crystal & space group & case & theory & remark & result \\
\hline
gas-phase fragmentation of the GeH anion to H⁻ and neutral Ge & - & - & ωB97M-V//ωB97X-D3(BJ) & not checked against measurements; an atom's spin-orbit lowering may be too small & dissociation energy at 0 K 3.10 eV \\
low-density non-crystalline InGaZnO$_{4}$ (mass density 5.53 g/cm³) & - & Zn atom (bonded to 4 O at 1.97 to 2.02 Å), undefected host, quenched structure no. 7 & r2SCAN & such values missed their lab check; a learned potential made the glass & quadrupole coupling C_Q of ⁶⁷Zn 9.5 MHz; field-gradient asymmetry η 0.89 \\
NaCl-type MgO with 1 Ba substituted for Mg per 16 formula units & - & stress-free, space group Im-3m & r2SCAN+rVV10 & not checked against measurements & share of O in the valence band edge 0.85; share of Ba in the valence band edge 0.11; share of Mg in the conduction band edge 0.51; share of O in the conduction band edge 0.48 \\
Mn adatom on Cu(111) & - & - & transition-state theory on RPBE with r2SCAN+rVV10's prefactor & the same calculation in r2SCAN+rVV10 missed its lab check on barriers; only a scale, as the barrier is under 3 kT & rate per path of hopping in the easiest direction (25 °C) 5.6e+11 s⁻¹; rate per path of hopping in the easiest direction (100 °C) 6.9e+11 s⁻¹; rate per path of hopping in the easiest direction (250 °C) 8.8e+11 s⁻¹; rate per path of hopping in the easiest direction (400 °C) 1e+12 s⁻¹ \\
clean TiN(100) surface & - & trimethylaluminium adsorbed, surface cell area 1.16 nm² & r2SCAN+rVV10 & - & change in the cell's dipole moment on adsorption (positive if its positive end points outward) -0.21 e Å; change in work function on adsorption 0.29 eV; zero-point correction to the adsorption energy 0.08 eV; harmonic entropy of adsorption (250 °C, 1 bar) -213 J/(mol K) \\
the gas-phase dissociation Ni(dmap)⁻ → Ni⁻ + dmap & - & dmap: 1-dimethylamino-2-propoxo & ωB97M-V//ωB97X-D3(BJ) & not checked against measurements; the double hybrid and the other functionals disagree; a ground state's spin is unsure & dissociation energy at 0 K 2.94 eV \\
RuAl & Pm-3m, No. 221 & constant hydrostatic P = −2 GPa, tension ∥ [111], other σ$_{ij}$ relaxed, σ and ε referenced to the state under P alone & r2SCAN & run without spin, though a magnetic state lies lower at the highest stress & transverse strain (perpendicular to the load and to [1-10], at 1% tensile strain) -0.2 %; transverse strain (perpendicular to the load and to [1-10], at 2.5% tensile strain) -0.6 %; transverse strain (perpendicular to the load and to [1-10], at 5% tensile strain) -1.2 %; transverse strain (perpendicular to the load and to [1-10], at 7.5% tensile strain) -1.8 %; transverse strain (perpendicular to the load and to [1-10], at 10% tensile strain) -2.4 %; transverse strain (perpendicular to the load and to [1-10], at 12.5% tensile strain) -3.0 % \\
Cl_O in amorphous In-Ga-Zn-O (In:Ga:Zn = 1:2:1) & - & O site with Ga–O = 1.86 Å and In–O = 2.06, 2.16 Å before defect formation & DD-PBE0 & a learned potential made the glass; not checked against measurements; one site in one model; may include the glass's own relaxation; the ion has left its site, so it's more like an interstitial near a neutral vacancy & transition level below conduction band (+1/-1) 0.23 eV \\
amorphous In-Ga-Zn oxide (In:Ga:Zn = 2:1:1) & - & O atom (bonded to 1 In, 1 Ga and 2 Zn at 1.88 to 2.37 Å), defect-free, quenched sample 6 & HSE06 on r2SCAN geometries & such values missed their lab check; a learned potential made the glass & quadrupole coupling C_Q of ¹⁷O 2.88 MHz \\
the gas-phase dissociative electron attachment e⁻ + RuOI2 → RuI2 + O⁻ & - & - & CCSD(T)//ωB97X-D3(BJ) & not checked against measurements; some of this molecule's thresholds have a large triples correction; a ground state's spin is unsure & thermochemical threshold energy at 0 K 3.25 eV \\
interstitial Sn inside the layer in free-standing monolayer 1T-SnSe2 & - & - & HSE06 & a shallow level, mostly set by the cell's size; depends on the cell's size; the same atoms are lower as another defect; such values missed their lab check & transition level above valence band (+2/+1) 0.60 eV; transition level below conduction band (+2/+1) 0.92 eV; transition level relative to the vacuum level (+2/+1) -5.97 eV \\
(Mg, Zr)-codoped w-AlN with Mg on 16.7% and Zr on 16.7% of cation sites & - & (0001) layer biaxially strained by +1%, one Al$_{32}$Mg$_{8}$Zr$_{8}$N$_{48}$ quasirandom cell, no configurational averaging & r2SCAN+rVV10 & - & mean Born effective charge of Al (perpendicular to c) 2.62 e; mean Born effective charge of Al (along c) 2.76 e; mean Born effective charge of Mg (perpendicular to c) 1.84 e; mean Born effective charge of Mg (along c) 2.05 e; mean Born effective charge of Zr (perpendicular to c) 3.83 e; mean Born effective charge of Zr (along c) 4.26 e \\
methylated amorphous SiO2 (a model of SiOCH), with 2.8 Si-CH3 and 1.4 OH per nm² & - & reaction O-H* + SiH3(NSi2H6) → O-SiH3* + disilazane, 1.45 nm² cell & ωB97M-V//r2SCAN+rVV10 & r2SCAN+rVV10 missed its lab check on barriers; one patch of a glass that a learned potential made; the slab may have a lower form & activation barrier (from the adsorbed state) 1.08 eV; transition-state energy (relative to the separated reactants) 0.46 eV \\
isolated H⁰–Cs⁰ atom pair & - & lowest-energy state found, ratio of the interatomic potential to the unscreened nuclear repulsion & scalar-relativistic r2SCAN & not checked against measurements & screening function (0.25 Å apart) 0.232; screening function (0.3 Å apart) 0.188; screening function (0.35 Å apart) 0.154; screening function (0.4 Å apart) 0.128; screening function (0.45 Å apart) 0.108; screening function (0.5 Å apart) 0.0929 \\
hexagonal CdS & - & $\mathrm{Sn_{Cd}}$ & r2SCAN+rVV10 & - & Bader charge of the Sn atom (defect charge +2) 1.65 e; Bader charge of the Sn atom (defect charge +1) 1.30 e; Bader charge of the Sn atom (defect charge 0) 1.07 e \\
reaction Rh(cyclo[CCH2CH2CHCHCH2CH2CH])(EtCp)* → Rh(EtCp)* + cyclo[CCH2CH2CHCHCH2CH2CH]* on Rh(211) & - & - & rev-vdW-DF2 & this method missed its lab check; the saddle is mainly another motion than the bond's breaking & activation barrier from the adsorbed reactant 0.41 eV \\
TiSi2 & Fddd & free-standing 2.34 nm thick (001) film, with a the shortest axis and c the longest, 11 atomic layers, 300 K, current along [1-10], by projection on atomic spheres & r2SCAN & - & share of the ballistic conductance (layer 7 from the top, Ti/Si) 8.7 %; share of the ballistic conductance (layer 8 from the top, Ti/Si) 8.1 %; share of the ballistic conductance (layer 9 from the top, Ti/Si) 8.5 %; share of the ballistic conductance (layer 10 from the top, Ti/Si) 8.5 %; share of the ballistic conductance (layer 11 from the top, Ti/Si) 13.7 % \\
monoclinic (P21/c) ZrO2 with Nb on 12.5% of the cation sites and compensating vacancies on 3.12% of the cation sites & - & stress-free, one quasi-random Zr27Nb4O64 cell & r2SCAN+rVV10 & - & mean Born effective charge of Nb 6.05 e; mean Born effective charge of Zr 5.36 e; mean Born effective charge of O -2.64 e \\
Ge-I & - & $\mathrm{Mg_{Ge}}$, net charge -2 e & PBEsol & the host's gap nearly or wholly closes in this functional; sensitive to a small gap between the defect's levels & stretching force constant between Mg and Ge (the 4 nearest Ge) 6.3 eV/Å² \\
zinc-blende GaP & F-43m & H on P's site, neutral, H relaxed off the site, like an interstitial beside a vacancy, 1e20 defects/cm³ & PBEsol (partly with r2SCAN force constants) + T-matrix and Boltzmann transport & the same calculation in r2SCAN missed its lab check & mean phonon-defect scattering rate from the force-constant change alone (0.5 THz) 0.043 ns⁻¹; mean phonon-defect scattering rate from the force-constant change alone (1 THz) 0.92 ns⁻¹; mean phonon-defect scattering rate from the force-constant change alone (1.5 THz) 9.5 ns⁻¹; mean phonon-defect scattering rate from the force-constant change alone (2 THz) 100 ns⁻¹; mean phonon-defect scattering rate from the force-constant change alone (3 THz) 82 ns⁻¹ \\
a free-standing (110) film of 8 cation layers cut from polar orthorhombic (Pca21) HfO2 & - & polar axis c, with 1 NH3 taken up on each face per 36 Å² cell & r2SCAN on r2SCAN+rVV10 geometries & not checked against measurements; sensitive to the arrangement of H & magnitude of the difference between its faces' vacuum levels 0.01 eV \\
an isolated pair of neutral Mg and Ti atoms & - & lowest electronic state found, relative to the separate atoms & scalar-relativistic CCSD(T) & not checked against measurements & interaction energy (1.6 Å apart) 7.873 eV; interaction energy (1.8 Å apart) 4.783 eV; interaction energy (2 Å apart) 2.680 eV; interaction energy (2.2 Å apart) 1.510 eV; interaction energy (2.4 Å apart) 0.870 eV; interaction energy (2.6 Å apart) 0.541 eV \\
N_O defect in a-In-Ga-O (In/Ga = 2/1) & - & O site originally coordinated by Ga (1.81 Å) and two In (2.14, 2.28 Å), E$_{F}$ at the CBM, referenced to ½N$_{2}$ and ½O$_{2}$ & r2SCAN & a learned potential made the glass; not checked against measurements, and a related check on crystals missed; one site in one model & formation energy (charge +1) 5.32 eV; formation energy (charge -1) 4.35 eV \\
non-crystalline In-Ga oxide of metal composition In:Ga = 1:1 & - & mean spectrum of 8 random O atoms, defect-free, melt-quenched sample 4, broadened by 1 eV, energy scale aligned to the experimental peak of ZnO & LAK with a full core hole on r2SCAN geometries & not checked against measurements; a learned potential made the glass & peak cross-section of the O K-edge absorption (1st of 2 peaks) 0.86 Mb; peak cross-section of the O K-edge absorption (2nd of 2 peaks) 0.80 Mb \\